First-principles data

Task: estimate the r2SCAN+U, from the elastic constants result for Ba4CaLaFe6O16 [P4/mmm].
Answer: compressional wave speed in the polycrystal 6.39 km/s, polycrystalline shear wave velocity vs 3.54 km/s and ΘD (elastic) 494 K

Task: estimate the r2SCAN, from the elastic constants result for Sc2MgCu2 [P4/mbm].
Answer: compressional wave speed in the polycrystal 4.94 km/s, polycrystalline shear wave velocity vs 2.20 km/s and ΘD (elastic) 279 K

Q: What does r2SCAN, from the elastic constants give for V4Mo3Tc [I4/mmm]?
A: The compressional wave speed in the polycrystal is 6.49 km/s, the polycrystalline shear wave velocity vs is 3.20 km/s and the ΘD (elastic) is 437 K.

Q: What does r2SCAN+U, from the elastic constants give for Ca16YCu31O64 [P-1]?
A: The compressional wave speed in the polycrystal is 6.39 km/s, the polycrystalline shear wave velocity vs is 3.40 km/s and the ΘD (elastic) is 497 K.

Task: estimate the r2SCAN, from the elastic constants result for In4AlN5 [Cm].
Answer: compressional wave speed in the polycrystal 6.11 km/s, polycrystalline shear wave velocity vs 3.20 km/s and ΘD (elastic) 435 K

Task: estimate the r2SCAN+rVV10, from the elastic constants result for lutetium oxyorthosilicate [P2_1/c].
Answer: compressional wave speed in the polycrystal 5.00 km/s, polycrystalline shear wave velocity vs 2.61 km/s and ΘD (elastic) 371 K